First-principles data

CsBa3 (space group Fm-3m, no. 225) by DFT (PBEsol) → volume 64.9 Å³/atom